Simulation summary

r²SCAN on r²SCAN+rVV10 geometries predicts that a surface Al atom (bonded to 9 Al, and to I of the adsorbate; 0.2 Å above the adsorbate-free surface's top heavy atom; one of 2 alike) beside intact adsorbed SiH2I2 on adsorbate-free Al(111) (adsorption density 0.91 nm⁻²) has a ground-state Bader charge of Al of 0.43 e and a Bader charge on core-ionised Al, counting the hole's positive charge of -0.92 e. r²SCAN on r²SCAN+rVV10 geometries predicts that an Al atom (in AlCl2; bonded to 2 Cl, and to 3 Co of the surface) of the adsorbed product of the step AlCl3 → AlCl2* + Cl* on adsorbate-free Co(0001) (adsorption density 1.19 nm⁻²) (remark: the product may have lower forms) has a ground-state Bader charge of Al of 1.86 e, a Bader charge on core-ionised Al, counting the hole's positive charge of 1.03 e and a core-hole-induced increase in the adsorbate's Bader electron count (overestimates CT) of 1.63. r2SCAN meta-GGA predicts that aluminum-site gallium adjacent to oxygen-site chlorine in α-aluminum oxide [No. 167] (charge -1, atom: Al with 5 O at 1.80 to 2.01 Å and 1 Cl at 2.16 Å, 2.2 Å from the defect) has a ground-state Bader charge of Al of 2.50 e and a Bader charge difference Δq of Al (defective minus pristine crystal) of -0.02 e.